Q: What does PBEsol ΔSCF on r2SCAN+rVV10 geometries give for a surface Si atom (bonded to H and 3 Si, and to B of the adsorbate; 0.5 Å below the adsorbate-free surface's top heavy atom) beside intact adsorbed BH3 on bare Si(100) in the p(2×2) buckled-dimer reconstruction (adsorption density 0.85 nm⁻²) (remark: its lab check passed, but had no case like this; partly dissociated, with a bond stretched by over 18%)?
A: The Si 2p3/2 binding energy (referenced to the vacuum level of the adsorbate-free surface, calibrated to one measured line) is 104.71 eV and the Si 2p3/2 core-level shift with respect to the substrate line is 0.37 eV.

Task: estimate the HSE06 ΔSCF on r2SCAN+rVV10 geometries result for a surface Si atom (bonded to 3 O, and to F of the adsorbate; 2.3 Å below the adsorbate-free surface's top heavy atom) beside reacted WF6 (split into CH3F5W (with CH3 from the slab, with no bond to the surface) and F (on Si)) on α-cristobalite SiO₂(101) surface with 4.9 Si-CH₃ groups per nm² (adsorption density 0.61 nm⁻²) (remark: its lab check passed, but had no case like this; other products may be lower).
Answer: Si 2p3/2 binding energy (referenced to the vacuum level of the adsorbate-free surface, calibrated to one measured line) 108.19 eV and Si 2p3/2 core-level shift with respect to the substrate line 0.73 eV

Task: estimate the r2SCAN ΔSCF on r2SCAN+rVV10 geometries result for a surface Si atom (bonded to 4 Ti and Si, and to Ga of the adsorbate; level with the adsorbate-free surface's top heavy atom) beside intact adsorbed GaEt3 on clean (001)-oriented C54 TiSi₂ surface (adsorption density 0.64 nm⁻²) (remark: its lab check passed, but had no case like this; the thin slab distorts; the surface is metastable, as it has a lower form; at best metastable, as a reacted form is lower).
Answer: EB(Si 2p3/2) (EF = 0, calibrated to one experimental line) 99.05 eV, Si 2p3/2 core-level shift with respect to the substrate line 0.08 eV, initial-state term of ΔEB(Si 2p3/2) relative to the substrate line 0.21 eV and final-state term of ΔEB(Si 2p3/2) relative to the substrate peak -0.13 eV

Q: What does RPBE ΔSCF on r2SCAN+rVV10 geometries give for a surface Si atom (bonded to 4 Ni, and to O of the adsorbate; level with the adsorbate-free surface's top heavy atom) beside reacted N2O (split into N2 (on Ni) and O (on Si)) on clean (010) face of orthorhombic NiSi (Pnma, shortest axis b) (adsorption density 0.89 nm⁻²) (remark: its lab check passed, but had no case like this; the thin slab distorts; the surface is metastable, as it has a lower form; other products may be lower)?
A: The EB(Si 2p3/2) (EF = 0, calibrated to one experimental line) is 100.00 eV and the Si 2p3/2 core-level shift with respect to the substrate line is 0.32 eV.

Q: What does HSE06 ΔSCF on r2SCAN+rVV10 geometries give for a surface Si atom (bonded to Cl and 3 Ge; 2.0 Å below the surface's top heavy atom) of Si₀.₅Ge₀.₅(100)-(2×1) slab whose dimer atoms each carry one Cl (remark: one random arrangement of the alloy)?
A: The Si 2p3/2 CEBE (vs. vacuum, calibrated to one measured line) is 106.24 eV and the Si 2p3/2 core-level shift with respect to the substrate line is 0.80 eV.

Task: estimate the r2SCAN ΔSCF on r2SCAN+rVV10 geometries result for a surface Si atom (bonded to 3 Co and 2 Si, and to C of the adsorbate; 0.1 Å below the adsorbate-free surface's top heavy atom) beside intact adsorbed CF3COOH on Si-terminated bare CoSi₂(111) surface (outermost trilayer Si-Co-Si) (adsorption density 0.91 nm⁻²) (remark: its lab check passed, but had no case like this; at best metastable, as a reacted form is lower).
Answer: EB(Si 2p3/2) (EF = 0, calibrated to one experimental line) 99.26 eV, Si 2p3/2 core-level shift with respect to the substrate line -0.13 eV, initial-state term of ΔEB(Si 2p3/2) relative to the substrate line -0.08 eV and final-state term of ΔEB(Si 2p3/2) relative to the substrate peak -0.05 eV

Task: estimate the RPBE ΔSCF on r2SCAN+rVV10 geometries result for a Si atom (bonded to 4 Mo of the surface) of reacted SiCl2 (split into Si (on Mo) and 2 × Cl (on Mo)) on clean Mo(110) (adsorption density 0.89 nm⁻²) (remark: its lab check passed, but had no case like this; other products may be lower).
Answer: EB(Si 2p3/2) (EF = 0, calibrated to one experimental line) 98.22 eV